Computed values

When fluorite zirconium dioxide is calculated with SevenNet-0 (machine-learned potential), the compression modulus is 226 GPa. In the lab, ZrO2 (cubic, Fm-3m) shows a bulk modulus of 239 GPa (film, nanostructure, nanocrystalline, 5-10 nm grains, stabilizer-free, derived from indentation, nanoindentation).
We ran GGA-PBEsol on Al₂GaN₃ [Pm, #6] and found that its theoretical density is 4.258 g/cm3, its average distance from each atom to its closest neighbor is 1.901 Å, its lattice parameter along the a axis is 5.405 Å, its lattice constant b is 3.126 Å, its c is 7.650 Å and its cell angle beta (conventional cell) is 90.13 °.
We ran GGA-PBE on AuAl [Pnma] (on the lattice of AuGa) and found that its calculated energy band gap is 0.00 eV. As measured, unstrained AuAl (monoclinic B31, P21/m) has a band gap of 0 eV (metallic, no gap).
When InGaMgO₄ [R3m, #160] is calculated with GGA-PBEsol (remark: doubtful), the directionally averaged hole effective mass (harmonic mean) is 2.872 m_0.
We ran GGA-PBEsol on Ir₃Ge₇ [Im3̄m, #229] (ε_[001] = +1%, uniaxial) and found that its atomic volume is 16.4 A^3/atom.
When Sc2Ga3AlN6 [P2/m] is calculated with SevenNet-l3i5 (machine-learned potential) (remark: without LO-TO splitting), the highest optical phonon frequency at Γ is 695 cm⁻¹.
When HfZrSi₂O₈ [I4̄m2, #119] (-4.5% (110) biaxial strain) is calculated with GGA-PBEsol, the atomic volume is 10.4 A^3/atom.
We ran r²SCAN on In3GaSe4 [Cmmm] (+3% uniaxial strain along [001]) and found that its longest Ga–neighbour distance in the first coordination sphere is 2.978 Å and its average strain perpendicular to the loading direction is -1.125 %.